Ba$_4$SiBr$_4$ in P$\bar{1}$ by r2SCAN meta-GGA → volume 44 Å³ per atom
In$_2$CuAsSe$_2$ in I$\bar{4}$m2 by DFT (PBEsol) → volume 25 Å³ per atom